## bare CoSi₂(111) slab whose topmost trilayer is Si–Co–Si, surface Co atom (bonded to 7 Si, and to S of the adsorbate; 0.3 Å below the adsorbate-free surface's top heavy atom) beside intact adsorbed EtSH, adsorbate coverage of 0.91 per nm²
r²SCAN on r²SCAN+rVV10 geometries results
Bader effective charge of cobalt in the ground state: -0.66 e
Co Bader charge (core-hole state, incl. hole charge): -0.45 e

## cubic RuTi (Pm3̄m), point defect Co_Ti
r2SCAN results
QTAIM atomic charge q(Co): 0.15 e
Co magnetic moment: 2.20 μB
relaxation volume ΔV_rel: -3.1 Å³
d_min(Co-Ru): 2.69 Å
d_min(Co-Ti): 2.98 Å